DFT results

tetragonal barium titanate, La-on-Ti substitution; HSE (remark: the perfect host is probably unstable at 0 K); minimum La–O interatomic distance in charge state +1 2.25 Å; La displacement from the ideal lattice site, charge state +1 0.22 Å
Dy2O3 (space group Ia-3), La on Dy's site, on the 8a site with 6 O neighbours at a mean 2.28 Å; DD-RSH-CAM; minimum La–O interatomic distance in charge state 0 2.37 Å; La displacement from the ideal lattice site, charge state 0 0.00 Å